Computed values

Calculations on a neutral S atom on As's site in clean GaAs(001)-c(4×4)β surface (1.28 nm² cell) with RPBE//r2SCAN+rVV10 (remark: r2SCAN+rVV10 missed its lab check; includes a rearrangement of the surface; may include the trapping of the dopant's carrier) yield a segregation energy from the eighth atomic layer to the second atomic layer (a fourfold site next to two anions) (negative if favourable) of -0.05 eV and a segregation energy from the eighth atomic layer to the second atomic layer (a threefold site next to one anion) (negative if favourable) of -0.51 eV.